Simulation summary

geminal-silanol-terminated α-quartz SiO₂(0001) (9.7 OH nm⁻²), etch step (*O)2SiF2 + MeOH(g) → (*O)SiF2(OCH3) + *OH (MeOH breaking the Si-O back bond), in-plane cell area of 1.44 nm² by r²SCAN+rVV10 (remark: charges from the smooth valence density) -> Bader charge of the reacting Si atom at the transition state 3.27 e, Bader charge of the reacting H atom at the transition state 0.66 e
NH₂/NH-terminated β-Si₃N₄(0001) (6.0 NH₂/nm², 6.0 NH/nm²), etch step (*N)2(*NH)SiCl + HF(g) → (*N)2SiClF···*NH2 (HF adding across the Si-N back bond (to *NH)), in-plane cell area of 1.50 nm² by r²SCAN+rVV10 (remark: charges from the smooth valence density) -> Bader charge of the reacting Si atom at the transition state 3.04 e, Bader charge of the reacting N atom at the transition state -1.91 e, Bader charge of the reacting F atom at the transition state -0.82 e, Bader charge of the reacting H atom at the transition state 0.57 e
bare Cu(111), reaction SiMe2(nOct)(NMe2) → SiMe2(nOct)* + NMe2* (SiMe2(nOct)(NMe2) = (dimethylamino)dimethyl(octyl)silane), 1.48 nm² cell by r²SCAN+rVV10 (remark: crowded by its periodic images) -> Bader charge of the reacting Si atom at the transition state 2.33 e, Bader charge of the reacting N atom at the transition state -1.08 e
hydrogen-terminated 4H-SiC(0001) surface with one H bonded to each topmost Si, reaction Si-H* + MoOCl4 → Si-(MoOCl4·H)*, supercell area of 0.98 nm² by r²SCAN+rVV10 (remark: on the hexagonally stacked one of this polytype's two terraces) -> Bader charge of the reacting Si atom at the transition state 2.83 e, Bader charge of the reacting H atom at the transition state -0.47 e, Bader charge of the reacting Mo atom at the transition state 2.29 e, Bader charge of the reacting O atom at the transition state -0.96 e